Simulation summary

crystal  symmetry  theory  remark  E_form [eV atom⁻¹]  measured
Pb2GaIn9  Pmmm  PET-OMAD-S (machine-learned potential)  doubtful: it relaxed to a cell whose proportions differ from the given one's by over 8%  0.02  -
Bi2Ir2TeS  P21  HSE06  -  -0.36  -
Cu4Co10VTa  Cmmm  r2SCAN  doubtful  0.07  -
Ta2Hf3S6Se4  Cm  MACE-MPA-0 (machine-learned potential)  doubtful: it includes the strain energy of another functional's geometry  -1.25  -
Ga3InAs4  Amm2  PET-OMat-S+D3(BJ) (machine-learned potential)  -  -0.16  -
Na5Cl4Br  C2/m  MACE-MPA-0 (machine-learned potential)  -  -1.87  -
MoTiSi4  C2/m  PET-OMAD-S (machine-learned potential)  -  -0.48  -
Bi2S3O12  C2/c  HSE06  doubtful: it includes the strain energy of another functional's geometry  -1.39  Bi2S3O12 (phase not stated): formation enthalpy -1.5512 eV/atom (298 K)